PBEsol run on asymmetric 61.9° grain boundary (1 -5 5)/(-7 -1 1) (Σ17) in fluorite NiSi2 (remark: not checked against measurements) finished: grain boundary energy = 0.78 J m⁻²